Computed values

We ran PBE0-D3(BJ)//ωB97X-D3(BJ) on the loss of F⁻ from SnF2(NH2)2 on gas-phase electron attachment to leave neutral SnF(NH2)2 (remark: not checked against measurements) and found that its thermochemical threshold at 0 K is 1.47 eV. We ran r²SCAN on Zr incorporated on the Sn sublattice in rutile O2Sn [No. 136] (charge 0) and found that its average net Bader charge of 6 oxygen atoms at a distance of 2.1 Å from the defect centre is -1.31 e, its average net Bader charge of 2 tin atoms at a distance of 3.2 Å from the defect centre is 2.58 e, its average net Bader charge of 4 oxygen atoms at a distance of 3.6 Å from the defect centre is -1.29 e, its average net Bader charge of 3 tin atoms at a distance of 3.7 Å from the defect centre is 2.58 e and its average net Bader charge of 2 oxygen atoms at a distance of 4.7 Å from the defect centre is -1.29 e. We ran rev-vdW-DF2 on the W(CH3C(CH2)(CH3)N) adspecies on (110)-oriented W (remark: this method missed its lab check) and found that its formation energy taking W(s), CH4(g), NH3(g) and H2(g) as the reference states is 2.54 eV. We ran transition-state theory on r2SCAN+rVV10 on the reaction OH* + aniline → NHPh* + H2O on amorphous TiO2 film surface with an areal OH density of 4.1/nm² (1.46 nm² cell, gas at 10 Pa) (remark: not checked against measurements; one patch of a glass that a learned potential made) and found that its E_A (Arrhenius) for volatile product desorption at 250 °C is 0.73 eV, its base-10 logarithm of the Arrhenius A factor for release of the gaseous product from the surface, in s⁻¹, at 250 °C is 15.6 and its base-10 logarithm of the product desorption rate constant in s⁻¹ at 250 °C is 8.5. We ran HSE on O incorporated on the N sublattice complexed with Y incorporated on the Al sublattice in wurtzite AlN [No. 186] (in its lowest form at each charge) (remark: not checked against measurements) and found that its change in defect formation energy at -1.5% volumetric strain under hydrostatic deformation, charge state -1, Fermi level at the VBM is 354 meV, its change in defect formation energy at +1.5% volumetric strain under hydrostatic deformation, charge state -1, Fermi level at the VBM is -348 meV, its ΔE_form (-2% biaxial strain, (001) plane, q = -1, E_F at VBM) is 827 meV, its ΔE_form (+2% biaxial strain, (001) plane, q = -1, E_F at VBM) is -857 meV, its strain-induced shift in formation energy for the lowest-energy defect orientation, uniaxial stress along [100], -1% strain, q = -1, E_F = E_VBM is 145 meV and its strain-induced shift in formation energy for the lowest-energy defect orientation, uniaxial stress along [100], +1% strain, q = -1, E_F = E_VBM is -166 meV. When WCl5 adsorbed on a full inhibitor layer of acetic acid (bound by AcOH + OH* → C2H3O2* + H2O; 5.4 per nm²), less one molecule per cell, on amorphous Al2O3 film surface with an areal OH density of 7.2/nm² (1.11 nm² cell, gas at 10 Pa) is calculated with transition-state theory on rev-vdW-DF2//r2SCAN+rVV10 (remark: not checked against measurements; one patch of a glass that a learned potential made; the reference layer relaxed to a lower form; the slab has a lower form; with estimated vibrations), the log10 of the equilibrium fractional coverage of the molecular (non-dissociated) precursor state at 400 °C, ignoring its reactions is -4.8. When the reaction Mo(EtCp)2* → Mo(cyclo[C(CH2CH2)CHCHCHCH])(EtCp)* + H* on Mo(110) is calculated with optB88-vdW//rev-vdW-DF2 (remark: the same calculation in rev-vdW-DF2 missed its lab check), the barrier height from the adsorbed reactant to the transition state is 0.82 eV. We ran r2SCAN ΔSCF on r2SCAN+rVV10 geometries on a surface O atom (bonded to H and 2 Zn; accepting an H bond from O; 0.2 Å above the adsorbate-free surface's top heavy atom) beside reacted H2S (split into SH (on Zn) and H (on O)) on hydroxylated (0001) surface of wurtzite ZnO with 5.6 bridging OH groups per nm² (coverage 0.92 per nm²) (remark: its lab check passed, but had no case like this; the slab has an unscreened polarization field; the slab's own field lowers the top's lines by roughly 0.2 eV against the substrate's; other products may be lower) and found that its E_B(O 1s) (adsorbate-free surface E_vac = 0, calibrated to one experimental line) is 534.77 eV, its O 1s BE shift from the substrate signal is 1.50 eV and its initial-state contribution to the O 1s core-level shift relative to the substrate peak is 0.42 eV. We ran binary-encounter-Bethe (BEB) theory on Hartree-Fock orbitals with an ωB97M-V threshold on gaseous Ti(vinyl)4 (name: tetravinyltitanium) (remark: not checked against measurements; Hartree-Fock's electronic state may differ from DFT's) and found that its total electron ionization cross section at 10 eV is 0.117 Å², its total electron ionization cross section at 12 eV is 1.43 Å², its total electron ionization cross section at 15 eV is 4.17 Å², its total electron ionization cross section at 20 eV is 9.05 Å², its total electron ionization cross section at 30 eV is 16.3 Å² and its total electron ionization cross section at 50 eV is 22.0 Å². We ran ωB97M-V//ωB97X-D3(BJ) on gaseous SnMe(iPr) (name: isopropyl(methyl)tin) (remark: not checked against measurements) and found that its adiabatic IE is 7.30 eV. We ran optB86b-vdW on r2SCAN geometries on Ru incorporated on the Hf sublattice in hafnium nitride HfN [No. 225] (remark: not checked against measurements) and found that its dissolution energy of Ru with elemental bulk Ru and Hf as reference states is 4.46 eV. When the reaction Sr-O + H2O → Sr-OH + H-O of one molecule with one Sr-O bond in a-SrTiO3 (at one 2.76 Å bond picked for a low transition state, with the attacked Sr bonded to 7 O, and the leaving O to 2 Ti and 2 Sr at angles of 93°, 95° and 135° to the bond) is calculated with PBE0-D3(BJ) on r2SCAN+rVV10 geometries (remark: the same calculation in r2SCAN+rVV10 missed its lab check on reaction energies; a learned potential made the glass; other bonds change too; the search is unsure in glasses with a metal; the attacked bond doesn't fully break), the reaction energy relative to the gas-phase molecule and the pristine glass (negative = exothermic) is -0.71 eV.